DFT results

Q: What does DFT (r2SCAN) give for TiCoNiAl (P4mm)?
A: The near-Fermi-level density of states (DOS, window half-width ≈ 0.2 eV) is 0.886 states/eV per atom and the average v_F is 2.750 10⁵ m/s.

Task: estimate the DFT (r2SCAN) result for YMnAl (P4/nmm) (on the lattice of YMnSi).
Answer: near-Fermi-level density of states (DOS, window half-width ≈ 0.2 eV) 0.649 states/eV per atom, spin polarization ratio near the Fermi energy -37.25 % and highest spin moment of any atom 2.966 μ_B

Task: estimate the PW91 result for L12 AgPt₃ (Pm3̄m) (-3% uniaxial strain parallel to [001]).
Answer: near-Fermi-level density of states (DOS, window half-width ≈ 0.2 eV) 0.919 states/eV per atom and average v_F 4.174 10⁵ m/s

Task: estimate the DFT (PBE) result for C1 N1 Zr3 (R3̄) (-0.8% uniaxial strain parallel to [0001]).
Answer: near-Fermi-level density of states (DOS, window half-width ≈ 0.2 eV) 0.733 states/eV per atom